Calculated properties

| Crystal | Case | Method | Remark | Binding energy (positive if bound) relative to 2 separate atoms of interstitial H 7.3 Å into the bixbyite In2O3 (Fermi level at the CBM of bixbyite In2O3) [eV] |
|---|---|---|---|---|
| O vacancy decorated with 2 H atoms close to the a-Al$_2$O$_3$/bixbyite-In$_2$O$_3$(001) interface | 2.4 Å away from interface 1, within the bixbyite In$_2$O$_3$ | HSE06 | one site in one model; not checked against measurements | 0.30 |